Computed values

ordered In0.4Ga0.2Al0.4As(11-20) surface (R3m, rhombohedral), 8.4 Å thick layer | PBE | electron affinity 3.93 eV
sinoite (Si2N2O), (110) slab, 18.8 Å thick layer | PBE0@PBE | calculated band gap 6.05 eV
Na2H6SeSO10 (P1, triclinic) | LDA (remark: doubtful) | hole mass (harmonic mean over directions) 7.930 m_e
Sn2Au3Mn3 (Amm2, orthorhombic) | AM05 (remark: doubtful: it includes the strain energy of another functional's geometry) | formation energy 0.15 eV/atom
AgW3(111) surface (Pm-3m, cubic), 9.2 Å thick layer | PBEsol | surface energy 2.71 J/m2
RuNa2O3 (C2/m, monoclinic) | PBE | density 4.670 g/cm³ | mean distance to the nearest neighbour 2.127 Å | lattice constant a 5.472 Å | lattice constant b 9.480 Å | lattice constant c 5.665 Å | β of the conventional cell 109.3 °
stishovite (SiO2), (100) slab, 10.6 Å thick layer | PBE+D3 | electron affinity 3.96 eV; vs experiment: SiO2 (amorphous): electron affinity 0.9 eV (300 K, approximate)
triclinic RuP4(001) surface, 11.7 Å thick layer | rev-vdW-DF2 (remark: doubtful: it includes the strain energy of another functional's geometry) | surface energy 1.74 J/m2